Compound  Space group  System  Method  Remark  Result
Ir2Ni  P-3m1  +1.5% biaxial strain in the (11-20) plane  N12  -  D(E) averaged from about 0.2 eV below to about 0.2 eV above E_F 1.353 states/eV per atom; mean Fermi speed 3.776 10⁵ m/s; strain energy 10.64 meV/atom; half-trace of the in-plane stress tensor (compression negative) 8.677 GPa
tetragonal PbZnSe2  P4/mmm, tetragonal  constrained to the PbCdSe2 lattice  PBEsol  -  D(E) averaged from about 0.2 eV below to about 0.2 eV above E_F 0.235 states/eV per atom; mean Fermi speed 6.536 10⁵ m/s
trigonal Ta2PdNi3Al2  P3m1, trigonal  constrained to the Zr2PdNi3Al2 lattice  r²SCAN  doubtful: the average over energy may be far from the value at the Fermi level itself, and can even change the other way  D(E) averaged from about 0.2 eV below to about 0.2 eV above E_F 0.591 states/eV per atom
B2 FeSi  -  -1.5% uniaxial deformation along [001]  r²SCAN  -  D(E) averaged from about 0.2 eV below to about 0.2 eV above E_F 0.258 states/eV per atom; strain energy 3.336 meV/atom; σ_uniaxial (tensile > 0) -7.078 GPa
rhombohedral MoZrNbN2  R3m, rhombohedral  -  r²SCAN  -  D(E) averaged from about 0.2 eV below to about 0.2 eV above E_F 0.404 states/eV per atom
rhombohedral Co5In2Ni  R3m, rhombohedral  ε_biax = +2% in the (10-10) plane  N12  -  D(E) averaged from about 0.2 eV below to about 0.2 eV above E_F 1.127 states/eV per atom; spin polarization around the Fermi energy -66.08 %; largest local magnetic moment (spin contribution) 1.735 μB
cubic InAlO3  Pm-3m, cubic  -  MS-PBEl  doubtful  D(E) averaged from about 0.2 eV below to about 0.2 eV above E_F 0.258 states/eV per atom
tetragonal MoCu2  I4/mmm, tetragonal  -  SG4  -  D(E) averaged from about 0.2 eV below to about 0.2 eV above E_F 0.634 states/eV per atom; mean Fermi speed 5.292 10⁵ m/s; arithmetic mean of the Voigt and Reuss shear moduli 71.27 GPa; E_VRH 191.4 GPa; elastic stiffness constant C11 305.8 GPa; elastic stiffness constant C12 141.7 GPa